Calculated properties

Task: estimate the SevenNet-0 (machine-learned potential) result for triclinic SnGe₃O₄ (P1, No. 1) (remark: doubtful: it includes the strain energy of another functional's geometry).
Answer: energy of mixing from GeO and SnO in the Pca21 structure -9.366 meV/atom

Q: What does rev-vdW-DF2 give for triclinic Sn₃GeO₄ (P1, No. 1)?
A: The energy of mixing from GeO and SnO in the Pca21 structure is -6.119 meV/atom.